Calculated properties

hybrid DFT (HSE06) gives Sn3Al2Zn3N8 in Pm, monoclinic a N(E) within ~0.4 eV of EF of 0.065 states/eV per atom.